[r2SCAN] half-Heusler NbIrGe (F-43m), neutral Ge-on-Nb antisite, 24-atom cell: average nearest-neighbor outward relaxation at the defect site = -0.008 Å, maximum displacement of a host atom from its unrelaxed position = 0.008 Å
[PBEsol] Co₂Ni₈Pt(001) slab (#12), 16.1 Å film: specific surface energy = 2.94 J m⁻²
[MACE-MPA-0 (machine-learned potential)] CuNiY (#51): formation enthalpy = -0.32 eV per atom
[LDA] MgTiZn(100) slab (#129), 7.9 Å film: mean density of states in a window of roughly ±0.2 eV centred on EF = 0.900 states/eV per atom